Al(CH3)2 adsorbed on Al-terminated γ-TiAl(110) precovered with 10.2 CH3 per nm², 1.37 nm² cell | rev-vdW-DF2 (remark: the surface itself rearranges; a bond is so stretched that an adsorbate may be little more than its pieces; the layer rearranges into a higher form than its reference, and a lower one may exist; an adsorbed state may be short-lived; the layer has a lower arrangement that the search missed; may include a further rebuilding of the surface) | net charge of the adsorbed species by Bader analysis: -0.50 e | ΔWF on adsorption: -0.15 eV | ω_max of the adsorbate (harmonic): 3042 cm⁻¹
the reaction MoF5* → MoF4* + F* on Mo(110) precovered with 10.7 O per nm², 1.12 nm² cell | rev-vdW-DF2 (remark: this method missed its lab check on clean surfaces' barriers; the layer has a lower arrangement that the search missed; the barrier may be too high, as the path starts above the reactants' lowest state; the layer rearranges into a higher form than its reference, and a lower one may exist) | Ea,app (from the gas-phase reactant): -0.84 eV | ΔETS relative to the clean surface (gas-phase reference for both): 3.07 eV
clean amorphous Al2O3, Cl atom (bonded to Ti; Cl-Ti 2.24 Å) of intact adsorbed TiCl4, surface concentration Γ = 0.90 nm⁻² | r2SCAN+rVV10 (remark: one small patch, and a learned potential made the glass; at best metastable, as a reacted form is lower) | vertical distance above the highest heavy atom of the adsorbate-free surface: 1.6 Å
clean Pd(111), surface Pd atom (bonded to 9 Pd, and to 2 C of the adsorbate; 0.1 Å above the adsorbate-free surface's top heavy atom; one of 2 alike) beside intact adsorbed aniline, surface concentration Γ = 0.95 nm⁻² | r2SCAN on r2SCAN+rVV10 geometries | ground-state QTAIM charge of Pd: 0.07 e | QTAIM charge of Pd in the presence of the core hole, including the hole's charge: 0.24 e | highest minus lowest initial-state Pd 3d5/2 core-level shift (CLS) among like atoms: 0.08 eV
a-InGaO (In:Ga = 1:2), O atom (bonded to 3 Ga; 3.57 Å from the defect) at interstitial H (charge +1; as a hydroxyl; nearest metals Ga at 2.3 Å, Ga at 2.4 Å, In at 2.8 Å, Ga at 3.0 Å and Ga at 3.0 Å) | LAK on r2SCAN geometries (remark: such values missed their lab check; a learned potential made the glass) | C_Q(¹⁷O): 5.02 MHz
H diffusion in bulk hcp Ti | PBEsol (remark: the same calculation in r2SCAN missed its lab check) | sum of migration energy and any defect formation energy: 0.54 eV
supported Al6 cluster on low-cristobalite SiO2(101) covered with OSiMe3 at 2.4 groups/nm² and OH at 2.4 groups/nm², most stable configuration found, no reaction with the surface | r2SCAN+rVV10 (remark: this method missed its lab check; may include a change of the surface itself; an atom lies within the surface; includes the cost of raising sunken adatoms to the surface; rests on an intact structure that is metastable against reacting with the surface) | average adatom–adatom binding energy per atom of the cluster, isolated-adatom reference (positive = attractive): 1.36 eV | energy to remove one atom from the cluster as an isolated adatom: 2.12 eV
non-crystalline InGaZnO4 formed by cooling at 270 kelvin per picosecond, Ga atom (bonded to 4 O; to 5 O without the defect; 3.56 Å from the defect) at interstitial H (charge +1; as a hydroxyl; nearest metals Ga at 2.4 Å, Zn at 2.5 Å, Ga at 3.2 Å, Ga at 3.3 Å and In at 3.4 Å) | r2SCAN (remark: not checked against measurements; a learned potential made the glass; without the cell's charged background, about 0.2 eV higher per unit of positive charge; with the core hole its sign may differ) | Ga 1s BE shift (initial state only) vs. mean Ga BE of the defect-free film: -0.04 eV | defect-induced initial-state shift in the Ga 1s binding energy of the same atom: -0.10 eV
antipolar Pbca ZrO2 (211) slab in vacuum (5 cation layers), indices w.r.t. 10.1×5.3×5.1 Å cell, O swapped for 2 F on both sides, 4× per side per 91 Å² | r2SCAN+rVV10 (remark: not checked against measurements) | average Bader charge per cation in cation layer 1 from each surface, both sides averaged: 2.71 e | average Bader charge per cation in cation layer 2 from each surface, both sides averaged: 2.68 e | average Bader charge per cation in cation layer 3 from each surface, both sides averaged: 2.68 e
extra Rh atom in borophosphosilicate glass at a 3:2:14 ratio of B to P to Si, q = +2, EF = Eg/2 above the VBM, average of the lowest-energy sites of all cells | PBEsol on r2SCAN geometries (remark: not checked against measurements; the glass is a bond-switching model) | dissolution energy relative to bulk Rh: 6.34 eV | solution energy relative to a free Rh atom: -0.34 eV
wurtzite GaN [P63mc], As on N's site next to interstitial N, net spin 1 μB at charge 0 and 0 μB at charge -1 | DD-r2SCAN (remark: the pair isn't bound at some charges) | mass-weighted structural difference ΔQ = (Σ mi ΔR_i²)^½ between charge states 0 and -1: 2.36 amu^½ Å | maximum ionic displacement between the 0 and -1 charge states: 0.19 Å
clean Ta(110), Cl atom (bonded to 4 Ta of the surface) of reacted TaCl5 (split into Cl3Ta (on Ta) and 2 × Cl (on Ta)), surface concentration Γ = 0.81 nm⁻² | r2SCAN on r2SCAN+rVV10 geometries (remark: other products may be lower) | ground-state QTAIM charge of Cl: -0.72 e | QTAIM charge of Cl in the presence of the core hole, including the hole's charge: -0.16 e | adsorbate's uptake of Bader electrons in response to core ionisation (overstates the charge transfer): 0.51